- gaseous Te(OH), name: hydroxotellurium: ωB97X-D3(BJ) zero-point energy 0.343 eV
- the transition state of the gas-phase protolysis MoCl4 + (CH3)3CNH2 → Mo((CH3)3CNH)Cl3 + HCl, triplet path: ωB97X-D3(BJ) Mo-Cl distance (breaking bond) 2.80 Å, Mo-Cl Mayer bond order (breaking bond) 0.39, H-N distance (breaking bond) 1.66 Å, H-N Mayer bond order (breaking bond) 0.12, Mo-N distance (forming bond) 1.96 Å, Mo-N Mayer bond order (forming bond) 0.93
- gaseous BHMe, name: hydrido(methyl)boron: r2SCAN-D4//ωB97X-D3(BJ) adiabatic ionization energy 7.13 eV
- Ru(0001), with a full layer of H in fcc hollows, surface Ru atom (bonded to 3 H and 9 Ru, and to Si of the adsorbate; 0.3 Å above the adsorbate-free surface's top heavy atom) beside reacted SiI4 (split into I3Si (on Ru) and I (on Ru)), coverage 0.99 per nm²: r2SCAN on r2SCAN+rVV10 geometries (remark: other products may be lower) Bader charge of Ru (ground state) -0.01 e, Bader charge of Ru (with the core hole, counting its charge) -0.32 e
- second transition state in the aqueous cleavage of the Ge-Ge bond of Ge(GeH3)2(OH)-GeH3 (a cluster model of germanium) by F⁻, 3 further explicit waters, etchant at 1 mol/L, direct path with no adduct; at this point: H transfer: B3LYP-D4/C-PCM Ge-Ge distance (bond to the leaving group) 4.139 Å, magnitude of the imaginary frequency 1378 cm-1
- a-SiO2 slab with 4.1 surface OH per nm², (cyclopentadienyl)trimethoxohafnium adsorbed on a full inhibitor layer of acetic acid (bound by AcOH + OH* → C2H3O2* + H2O; 3.4 per nm²), 1.45 nm² periodic slab, gas held at 10 Pa: transition-state theory on ωB97M-V//r2SCAN+rVV10 (remark: not checked against measurements; one patch of a glass that a learned potential made; the slab has a lower form; with estimated vibrations) log10 of the equilibrium fractional coverage by the intact molecule, ignoring reactions (250 °C) -10.8
- cubic yttria, Si_Y-H_i associate, ground-state structure at each charge state q: DFT-HSE06 (remark: not checked against measurements) change in formation energy at a hydrostatic volume change of -1.5% (charge 0) 14 meV, change in formation energy at a hydrostatic volume change of +1.5% (charge 0) -28 meV, change in formation energy at -2% biaxial strain in the (001) plane in the most favourable orientation (charge 0) -9 meV, change in formation energy at +2% biaxial strain in the (001) plane in the most favourable orientation (charge 0) -65 meV, change in formation energy at -1% strain under uniaxial stress along [110] in the most favourable orientation (charge 0) -25 meV, change in formation energy at +1% strain under uniaxial stress along [110] in the most favourable orientation (charge 0) -38 meV
- gas-phase reaction Ga(OEt)3 + NH3 → Ga(NH2)(OEt)2 + EtOH: r2SCAN-D4//PBE0-D3(BJ) (remark: not checked against measurements) reaction enthalpy at 298 K 21.7 kJ/mol
- tetragonal (P42/nmc) ZrO2 with Al on 6.25% of the cation sites and F on 3.12% of the anion sites, stress-free, one quasi-random Zr30Al2O62F2 cell: HSE06 on r2SCAN+rVV10 geometries (remark: not checked against measurements) calculated band gap (counting any defect levels) 5.76 eV
- O3≡Si• dangling bond near the SiO2/Si0.75Ge0.25(001) interface, with the Si0.75Ge0.25 pseudomorphically strained to Si, 3.6 Å into the amorphous SiO2 from interface 2, total charge 0, reaction: Si-H + HF → Si-F + H2: r2SCAN + harmonic transition-state theory (remark: one path at one site in one model; only H's modes are counted; no tunnelling; not checked against measurements) kinetic isotope effect on the forward rate, hydrogen over deuterium (at 125 °C) 3.5, kinetic isotope effect on the forward rate, hydrogen over deuterium (at 400 °C) 2.3
- clean (100)-oriented TiN surface, reaction Mo(NtBu)2(NMe2)2 → Mo(NtBu)2(NMe2)* + NMe2* (Mo(NtBu)2(NMe2)2 = bis(tert-butylimido)bis(dimethylamido)molybdenum) at a full inhibitor layer of acetic acid (bound by AcOH → C2H3O2* + ½ H2; 5.6 per nm²), less one molecule per cell,, 1.78 nm² periodic slab, gas held at 10 Pa: transition-state theory on optB88-vdW//r2SCAN+rVV10 (remark: not checked against measurements; a structure isn't fully relaxed; from a constrained structure, not a true saddle; with estimated vibrations) Arrhenius activation energy of the reaction from the adsorbed state (250 °C) 2.06 eV, log10 of the rate constant of the reaction from the adsorbed state in s⁻¹ (250 °C) -11.3, log10 of the reverse rate constant in s⁻¹ (250 °C) 3.3, log10 of the forward rate per site in s⁻¹, ignoring the reverse reaction (250 °C) -14.6
- SiMe4 adsorbed on bare amorphous InGaZnO4, non-dissociative adsorption, θ = 0.86 nm⁻²: r2SCAN+rVV10 (remark: not checked against measurements; one small patch, and a learned potential made the glass) adsorption energy (negative if bound) -0.85 eV
- loss of one H atom from adsorbed CH3CHOH to the Co(0001) surface, leaving CH3CHO* and H*: RPBE//rev-vdW-DF2 (remark: not checked against measurements) reaction energy (each species adsorbed separately) -0.55 eV
- AlMe2Cl adsorbed on Si(100)-(2×1), with one NH2 and one H on each dimer, and every NH2 on the same side of the row, non-dissociative adsorption, θ = 0.85 nm⁻²: rev-vdW-DF2//r2SCAN+rVV10 (remark: not checked against measurements; counts from the monomer, though the vapour can be largely dimers) adsorption energy (negative if bound) -1.51 eV
- Ge1 Mg1 Ni1 (Pnma), (110) single crystal, in-plane transport perpendicular to [001], fully diffuse surface scattering (p = 0): r2SCAN + a Boltzmann size-effect model (remark: not checked against measurements; its bulk resistivity comes from a calculation that missed its lab check) square-wire resistivity at 295 K (5 nm wide) 60.9 μΩ cm, square-wire resistivity at 295 K (10 nm wide) 44.2 μΩ cm, square-wire resistivity at 295 K (20 nm wide) 35.1 μΩ cm
- gas-phase reaction Co(CF3)(CO)4 → Co(CF3)(CO)3 + CO: PBE0-D3(BJ) Co-C distance to the leaving ligand in the reactant 1.796 Å, total Wiberg-Mayer bond order to the leaving ligand 0.63, relaxed force constant of the bond that breaks 236 N/m, Bader charge on the leaving ligand in the reactant -0.07 e, electronic dissociation energy to unrelaxed fragments 178 kJ/mol
- polar orthorhombic HfO2 (space group 29) with cation-site Ca at 3.12% and compensating O vacancies on 1.56% of the O sublattice, (111) layer under equibiaxial strain of +1%, one Hf31CaO63 special quasi-random cell, domain-wall-free polarization reversal through the tetragonal phase: HSE06 on r2SCAN+rVV10 geometries (remark: not checked against measurements; the tetragonal structure is no minimum here, so the path may pass by others) switching barrier 60.2 meV per formula unit
- gas-phase dissociative ionization e⁻ + Hf(NHMe)(OMe)3 → Hf(NHMe)(OMe)2⁺ + OCH3 + 2 e⁻: PBE0-D3(BJ)//ωB97X-D3(BJ) (remark: not checked against measurements) thermochemical threshold energy at 0 K 10.65 eV
- short-circuited Ni(111)/ZrO2(111)/Ni(111) capacitor with the film in the ferroelectric Pca2_1 phase, single-domain film of 6 cation layers, sharp interfaces, fcc Ni electrodes strained to the film lattice, P relative to cubic fluorite: r2SCAN+rVV10 (remark: not checked against measurements) out-of-plane electric field in the film (negative if it opposes the polarization) 0.8 MV/cm
- gaseous NbCl4(NCO), name: tetrachloro(isocyanato)niobium: ωB97M-V//ωB97X-D3(BJ) N 2p share of the orbital emptied by vertical ionization 46 %, Cl 3p share of the orbital emptied by vertical ionization 25 %, O 2p share of the orbital emptied by vertical ionization 24 %, root-mean-square radius of the orbital emptied by vertical ionization 2.1 Å
- hydrogen interstitial defect in amorphous In-Ga-Zn oxide of metal composition In:Ga:Zn = 2:1:3, mean over 5 sites with 3 Zn around the hydroxyl's O, Fermi level at the conduction band minimum, against ½H2: DFT-HSE06 (remark: a learned potential made the glass; not checked against measurements) formation energy (charge +1) -0.91 eV
- reaction MoF6(g) + 7 SiH2Cl2(g) → MoSi2(s) + 7/2 SiCl4(g) + 3/2 SiF4(g) + 7 H2(g): CCSD(T) with measured sublimation enthalpies and rev-vdW-DF2's formation energy of the solid reaction enthalpy at 298 K -11.27 eV
- amorphous 1:1:4 indium-gallium-zinc oxide, O atom (bonded to 2 In and 1 Zn; 2.56 Å from the defect) at an O vacancy holding one H (charge -1; as H on metal; the missing O was bonded to 1 In, 1 Ga and 1 Zn; nearest metals Ga at 2.0 Å, In at 2.1 Å, Zn at 2.4 Å, In at 3.2 Å and Zn at 3.5 Å): DFT-r2SCAN (remark: not checked against measurements; a learned potential made the glass; it may ionize in a larger cell; metals trap two of the electrons, and in HSE06 such forms are almost never as stable as charge +1; without the cell's charged background, about 0.2 eV higher per unit of positive charge; with the core hole its sign may differ) initial-state O 1s binding-energy shift (relative to its element's mean in the defect-free film) -0.44 eV, initial-state O 1s binding-energy shift (relative to the same atom without the defect) 0.04 eV
- amorphous In-Ga-Zn oxide (In:Ga:Zn = 1:2:1), O atom (neighbours Ga at 1.88 Å (which has 4 O), Ga at 1.92 Å (5 O), Ga at 1.93 Å (4 O), Zn at 2.30 Å (5 O); 2.41 Å from the defect) at interstitial H (charge -1; as H on metal; nearest metals Ga at 1.7 Å, Zn at 1.7 Å, Ga at 2.5 Å, Zn at 2.7 Å and Ga at 3.0 Å): LAK ΔSCF on r2SCAN geometries (remark: not checked against measurements; a learned potential made the glass; usually not the lowest form at this charge; includes a lasting rearrangement of the glass; without the cell's charged background, about 0.2 eV higher per unit of positive charge) core-level O 1s binding-energy shift (relative to its element's mean in the defect-free film) 0.23 eV